Formula  Space group  System  Functional  Remark  Substitution energy [eV]
In$_{2}$Ga$_{5}$P$_{3}$Sb$_{4}$  #8  substitutional Te on the P site (TeP) (next to 4 In), substituted fraction x = 1/9  PBEsol  doubtful: it includes the strain energy of another functional's geometry  0.38
TaPtS$_{2}$Se$_{2}$  #156  substitutional Fe on the Ta site (FeTa), substituted fraction x = 1/4  rVV10  -  1.53